DFT results

With r²SCAN, we obtain for YMoN3 in C2/c a modulus of elasticity in shear of 43.2 GPa, a Young's modulus E of 105 GPa, a negative ratio of transverse to axial strain of 0.21, a volumetric mass density of 5.06 g/cc, a B of 41.7 GPa and an A^U of 2.2.
With r²SCAN, we obtain for Cr$_{5}$La$_{12}$C$_{15}$ in P$\bar{6}$2m a modulus of elasticity in shear of 50.6 GPa, a Young's modulus E of 130 GPa, a negative ratio of transverse to axial strain of 0.28, a volumetric mass density of 6.14 g/cc, a B of 100 GPa and an A^U of 0.74.
With r²SCAN, we obtain for PbPdO$_{2}$ (lead palladium oxide) in Imma a modulus of elasticity in shear of 21.6 GPa, a Young's modulus E of 60.4 GPa, a negative ratio of transverse to axial strain of 0.40, a volumetric mass density of 9.43 g/cc, a B of 89.4 GPa and an A^U of 9.4.
Calculations on Sr3Ag2Al9 in Immm with r²SCAN yield a modulus of elasticity in shear of 47.3 GPa, a Young's modulus E of 112 GPa, a negative ratio of transverse to axial strain of 0.19, a volumetric mass density of 3.96 g/cc, a B of 59.5 GPa and an A^U of 0.27.